Task: estimate the r²SCAN+rVV10 with HSE06 band edges result for trigonal SnSe₂(0001) on monoclinic ScAl₃N₄(010) [wurtzite (11-20)].
Answer: valence band offset ΔEv (positive if lower in ScAl₃N₄) 0.180 eV and conduction band offset ΔEc (positive if lower in ScAl₃N₄) -3.59 eV

Q: What does r²SCAN+rVV10 with HSE06 band edges give for α-ZnAl₂S₄(110) on cubic BaSnO₃(110)?
A: The valence band offset ΔEv (positive if lower in BaSnO₃) is 1.47 eV and the conduction band offset ΔEc (positive if lower in BaSnO₃) is 2.30 eV.